DFT results

DFT (PBE) run on tetragonal ordered Ge2.5Si0.5N4 (space group I-4, no. 82), neutral V_Ge defect (site 1 of 2), 28-atom cell, from the pure elements (remark: doubtful: it includes the strain energy of another functional's geometry) finished: defect formation enthalpy ΔH_f = 7.2 eV
PBE+D3(BJ) run on trigonal ordered WS0.5Se1.5 (space group P3m1, no. 156), neutral V_W defect (next to 3 S and 3 Se), 24-atom cell, from the pure elements finished: defect formation enthalpy ΔH_f = 5.3 eV
SevenNet-l3i5+D3(BJ) (machine-learned potential) run on orthorhombic YScInN3 (space group Pmmm, no. 47), neutral V_In defect (site 2 of 2), 24-atom cell, from the pure elements finished: defect formation enthalpy ΔH_f = 4.9 eV
PBE+D3(BJ) run on HfZrTa2S8 (space group P2/m), neutral Zr-on-Ta antisite (site 2 of 2), 24-atom cell, from the pure elements finished: defect formation enthalpy ΔH_f = -1.4 eV
r2SCAN meta-GGA run on triclinic InGaAlSb3 (space group P1, no. 1), neutral V_In defect (site 2 of 2), 24-atom cell, from the pure elements (remark: doubtful) finished: defect formation enthalpy ΔH_f = 2.6 eV
DFT (PBE) run on tetragonal WReO6 (space group P4/mmm, no. 123), neutral Re_W defect, 32-atom cell, from the pure elements (remark: doubtful) finished: defect formation enthalpy ΔH_f = 2.2 eV
DFT (PBEsol) run on Ga6TeSe5, neutral V_Ga defect (next to 1 Ga, 2 Se and 1 Te) in a sheet, 36-atom cell, from the pure elements finished: defect formation enthalpy ΔH_f = 2.1 eV
DFT (PBE) run on GeSi5N8 (space group I-4), neutral Ge-on-Si antisite (site 2 of 2), 28-atom cell, from the pure elements (remark: doubtful: it includes the strain energy of another functional's geometry) finished: defect formation enthalpy ΔH_f = 2.3 eV